{"compound": "MnInV2O8 (manganese indium vanadium oxide)", "space_group": "C2/m, monoclinic", "method": "DFT (LDA)", "mean distance from Mn to its 6 nearest neighbours [Å]": 1.961, "mean distance from In to its 6 nearest neighbours [Å]": 2.140}